{"formula": "LiLuSeTe", "sg": "P3m1", "xc": "PBEsol", "remark": "without LO-TO splitting", "highest Γ-point phonon frequency [1/cm]": 355}
{"formula": "Ag4 Cu1 Pt1", "sg": "C2/m", "xc": "r²SCAN+SOC", "electronic DOS in a window of about ±0.2 eV centered on the Fermi energy [states/eV per atom]": 0.305}
{"formula": "Br1 F4 I3 Rb4", "sg": "Amm2", "xc": "PBEsol", "softest optical mode frequency at q = 0 (negative if unstable) [1/cm]": 34.69, "mean clamped-ion dielectric constant": 3.054, "static refractive index n(0) averaged over directions": 1.748}
{"formula": "MnCo4Tl2In", "sg": "Pmmm", "xc": "PBEsol", "formation enthalpy [eV/atom]": 0.37}
{"formula": "ordered In₀.₇₅Al₀.₂₅Sb₀.₆₂₅As₀.₃₇₅", "sg": "Cm", "xc": "r2SCAN", "formation enthalpy [eV/atom]": -0.30}
{"formula": "CdCl2-type NiO₂", "xc": "LDA+U", "cell volume per atom [Å³/atom]": 9.5}
{"formula": "C1 Zr3", "sg": "Immm", "xc": "HSE06", "electronic DOS in a window of about ±0.2 eV centered on the Fermi energy [states/eV per atom]": 0.628, "Fermi-surface average of vF [10⁵ m/s]": 3.699}
{"formula": "Pb4 Sn1 Te5", "sg": "R-3m", "case": "-1% biaxial strain in the (0001) plane", "xc": "MACE-MPA-0 (machine-learned potential)", "softest optical mode frequency at q = 0 (negative if unstable) [1/cm]": 29.19}
{"formula": "ZrGeSb", "sg": "P4/nmm", "case": "+1% uniaxial strain along [001]", "xc": "SevenNet-l3i5 (machine-learned potential)", "softest optical mode frequency at q = 0 (negative if unstable) [1/cm]": 50.39}
{"formula": "Bi1 Co1 Se1", "sg": "Pmn2₁", "xc": "LDA", "cell volume per atom [Å³/atom]": 19.0}
{"formula": "O1 Se3 Sr4", "sg": "Pmmm", "xc": "r2SCAN", "cell volume per atom [Å³/atom]": 27.6}
{"formula": "Ag2 Hf1 I6", "sg": "R-3", "xc": "rVV10", "softest optical mode frequency at q = 0 (negative if unstable) [1/cm]": 16.75}